DFT results

Formula & Symmetry & Theory & Remark & Energy of mixing ΔE_mix (reference states: NbW5CN5 and NbMo5CN5, both in space group Pm) [meV atom⁻¹] \\
\hline
NbMo3W2CN5 & Pm & DFT-LDA & doubtful: it includes the strain energy of another functional's geometry & -10.07 \\